DFT results

tetragonal ScIn(AsO$_4$)$_2$ [I-4m2] by r2SCAN -> Sc RMS displacement per axis at 298 K 0.067 angstrom, In RMS displacement per axis at 298 K 0.065 angstrom, As RMS displacement per axis at 298 K 0.061 angstrom, O RMS displacement per axis at 298 K 0.089 angstrom
trigonal Mg$_2$Al$_2$Se$_5$ [P-3m1] by r2SCAN+rVV10 -> Mg RMS displacement per axis at 298 K 0.113 angstrom, Al RMS displacement per axis at 298 K 0.099 angstrom, Se RMS displacement per axis at 298 K 0.098 angstrom
rhombohedral cadmium cyanamide [R-3m] by r2SCAN -> Cd RMS displacement per axis at 298 K 0.095 angstrom, C RMS displacement per axis at 298 K 0.093 angstrom, N RMS displacement per axis at 298 K 0.106 angstrom
monoclinic Bi$_2$Hg$_3$S$_2$Cl$_8$ [C2/m] by r2SCAN+rVV10 -> Bi RMS displacement per axis at 298 K 0.124 angstrom, Hg RMS displacement per axis at 298 K 0.153 angstrom, S RMS displacement per axis at 298 K 0.135 angstrom, Cl RMS displacement per axis at 298 K 0.156 angstrom
rhombohedral Sr$_2$BiIn$_3$O$_8$ [R3m] by r2SCAN -> Sr RMS displacement per axis at 298 K 0.089 angstrom, Bi RMS displacement per axis at 298 K 0.086 angstrom, In RMS displacement per axis at 298 K 0.081 angstrom, O RMS displacement per axis at 298 K 0.096 angstrom
monoclinic AgScSi$_2$O$_6$ [C2/c] by r2SCAN -> Ag RMS displacement per axis at 298 K 0.122 angstrom, Sc RMS displacement per axis at 298 K 0.068 angstrom, Si RMS displacement per axis at 298 K 0.067 angstrom, O RMS displacement per axis at 298 K 0.088 angstrom
monoclinic Ba$_2$YSe$_3$ [C2/m] by r2SCAN+rVV10 -> Ba RMS displacement per axis at 298 K 0.100 angstrom, Y RMS displacement per axis at 298 K 0.098 angstrom, Se RMS displacement per axis at 298 K 0.097 angstrom
orthorhombic zinc selenite [Pnma] by r2SCAN -> Zn RMS displacement per axis at 298 K 0.095 angstrom, Se RMS displacement per axis at 298 K 0.073 angstrom, O RMS displacement per axis at 298 K 0.087 angstrom
CaIn2 [P63/mmc] by r2SCAN -> Ca RMS displacement per axis at 298 K 0.110 angstrom, In RMS displacement per axis at 298 K 0.100 angstrom
tetragonal Y$_2$Pd$_2$In [P4/mbm] by r2SCAN -> Y RMS displacement per axis at 298 K 0.094 angstrom, Pd RMS displacement per axis at 298 K 0.103 angstrom, In RMS displacement per axis at 298 K 0.109 angstrom
tetragonal Eu$_2$MgSi$_2$O$_7$ [P-42$_1$m] by r2SCAN -> Eu RMS displacement per axis at 298 K 0.087 angstrom, Mg RMS displacement per axis at 298 K 0.079 angstrom, Si RMS displacement per axis at 298 K 0.071 angstrom, O RMS displacement per axis at 298 K 0.095 angstrom
monoclinic CuMo$_2$SbO$_8$ [C2/c] by r2SCAN -> Cu RMS displacement per axis at 298 K 0.104 angstrom, Mo RMS displacement per axis at 298 K 0.069 angstrom, Sb RMS displacement per axis at 298 K 0.083 angstrom, O RMS displacement per axis at 298 K 0.093 angstrom
rhombohedral HfTa(PO$_4$)$_3$ [R3c] by r2SCAN -> Hf RMS displacement per axis at 298 K 0.067 angstrom, Ta RMS displacement per axis at 298 K 0.062 angstrom, P RMS displacement per axis at 298 K 0.074 angstrom, O RMS displacement per axis at 298 K 0.119 angstrom
ZrPN3 [#15] by r2SCAN -> Zr RMS displacement per axis at 298 K 0.063 angstrom, P RMS displacement per axis at 298 K 0.052 angstrom, N RMS displacement per axis at 298 K 0.066 angstrom
antifluorite dimagnesium carbide by r2SCAN -> Mg RMS displacement per axis at 298 K 0.084 angstrom, C RMS displacement per axis at 298 K 0.072 angstrom
orthorhombic ScUS$_3$ [Cmcm] by r2SCAN -> Sc RMS displacement per axis at 298 K 0.081 angstrom, U RMS displacement per axis at 298 K 0.082 angstrom, S RMS displacement per axis at 298 K 0.083 angstrom
monoclinic CuPdTeO$_6$ [C2/c] by r2SCAN -> Cu RMS displacement per axis at 298 K 0.083 angstrom, Pd RMS displacement per axis at 298 K 0.059 angstrom, Te RMS displacement per axis at 298 K 0.060 angstrom, O RMS displacement per axis at 298 K 0.078 angstrom
ZnAs2O4 [P42/mbc] by r2SCAN -> Zn RMS displacement per axis at 298 K 0.104 angstrom, As RMS displacement per axis at 298 K 0.095 angstrom, O RMS displacement per axis at 298 K 0.111 angstrom
ScCu2 [I4/mmm] by r2SCAN -> Sc RMS displacement per axis at 298 K 0.081 angstrom, Cu RMS displacement per axis at 298 K 0.102 angstrom
orthorhombic ScPdGa [Pnma] by r2SCAN -> Sc RMS displacement per axis at 298 K 0.097 angstrom, Pd RMS displacement per axis at 298 K 0.098 angstrom, Ga RMS displacement per axis at 298 K 0.107 angstrom
cubic V$_3$Ga$_2$N [P4$_1$32] by r2SCAN -> V RMS displacement per axis at 298 K 0.061 angstrom, Ga RMS displacement per axis at 298 K 0.065 angstrom, N RMS displacement per axis at 298 K 0.066 angstrom
orthorhombic MgGaSb [Pnma] by r2SCAN -> Mg RMS displacement per axis at 298 K 0.150 angstrom, Ga RMS displacement per axis at 298 K 0.158 angstrom, Sb RMS displacement per axis at 298 K 0.130 angstrom
CuPt-ordered Ga$_{0.5}$Al$_{0.5}$As by r2SCAN -> Ga RMS displacement per axis at 298 K 0.091 angstrom, Al RMS displacement per axis at 298 K 0.090 angstrom, As RMS displacement per axis at 298 K 0.084 angstrom
orthorhombic SrCaZnAsP [Cmc2$_1$] by r2SCAN -> Sr RMS displacement per axis at 298 K 0.107 angstrom, Ca RMS displacement per axis at 298 K 0.094 angstrom, Zn RMS displacement per axis at 298 K 0.105 angstrom, As RMS displacement per axis at 298 K 0.094 angstrom, P RMS displacement per axis at 298 K 0.086 angstrom
orthorhombic CsFe$_2$Se$_3$ [Cmcm] by r2SCAN+rVV10 -> Cs RMS displacement per axis at 298 K 0.151 angstrom, Fe RMS displacement per axis at 298 K 0.118 angstrom, Se RMS displacement per axis at 298 K 0.131 angstrom
Ca2GaMoO6 [P21/c] by r2SCAN+U -> Ca RMS displacement per axis at 298 K 0.082 angstrom, Ga RMS displacement per axis at 298 K 0.062 angstrom, Mo RMS displacement per axis at 298 K 0.054 angstrom, O RMS displacement per axis at 298 K 0.079 angstrom
MnP-type nickel monosilicide [Pnma] by r2SCAN -> Ni RMS displacement per axis at 298 K 0.065 angstrom, Si RMS displacement per axis at 298 K 0.068 angstrom
orthorhombic Mn$_5$B$_6$ [Cmmm] by r2SCAN -> Mn RMS displacement per axis at 298 K 0.052 angstrom, B RMS displacement per axis at 298 K 0.061 angstrom
orthorhombic Ga$_4$CO$_4$ [Cmc2$_1$] by r2SCAN -> Ga RMS displacement per axis at 298 K 0.070 angstrom, C RMS displacement per axis at 298 K 0.071 angstrom, O RMS displacement per axis at 298 K 0.089 angstrom
orthorhombic ScWO$_4$ [Cmmm] by r2SCAN+U -> Sc RMS displacement per axis at 298 K 0.067 angstrom, W RMS displacement per axis at 298 K 0.055 angstrom, O RMS displacement per axis at 298 K 0.075 angstrom
orthorhombic CaAgAsO$_4$ [Cmcm] by r2SCAN -> Ag RMS displacement per axis at 298 K 0.140 angstrom, Ca RMS displacement per axis at 298 K 0.090 angstrom, As RMS displacement per axis at 298 K 0.078 angstrom, O RMS displacement per axis at 298 K 0.110 angstrom
trigonal BiNiIO$_6$ [P-31c] by r2SCAN -> Bi RMS displacement per axis at 298 K 0.079 angstrom, Ni RMS displacement per axis at 298 K 0.072 angstrom, I RMS displacement per axis at 298 K 0.060 angstrom, O RMS displacement per axis at 298 K 0.089 angstrom